DFT results

With RPBE, we obtain for the (310) surface of Cu3Ir4O12 in Im-3 an energy of oxygen adsorption with the revised Perdew–Burke–Ernzerhof (RPBE) functional of 1.789 eV, an OOH adsorption energy (RPBE) of 3.32 eV and a RPBE adsorption energy difference ΔE_O − ΔE_OOH of -1.53 eV. Calculations on the (001) surface plane of TiWCu in P4/nmm with RPBE yield an energy of oxygen adsorption with the revised Perdew–Burke–Ernzerhof (RPBE) functional of -2.63 eV. With RPBE, we obtain for the (112̄0) surface plane of Gd₂Fe₁₇C₃ in R3̄m (slab: large) an energy of oxygen adsorption with the revised Perdew–Burke–Ernzerhof (RPBE) functional of -1.85 eV. Calculations on the (101) surface plane of LaPd₂Ga in Pnma with RPBE yield an energy of oxygen adsorption with the revised Perdew–Burke–Ernzerhof (RPBE) functional of -1.02 eV.